DFT results

[LAK on r²SCAN geometries] a-InGaZnO4 (cooling rate 270 K/ps), In atom (bonded to 5 O and 1 H; to 6 O without the defect; 1.92 Å from the defect) at an O vacancy holding one H (charge +1; as H on metal; the missing O was bonded to 1 In, 1 Ga and 2 Zn; nearest metals Zn at 1.6 Å, In at 2.2 Å, Zn at 2.6 Å, Ga at 3.1 Å and In at 3.4 Å) (remark: such values missed their lab check, which had only other elements; a learned potential made the glass; includes a lasting rearrangement of the glass): ¹¹⁵In quadrupolar coupling constant C_Q = -97 MHz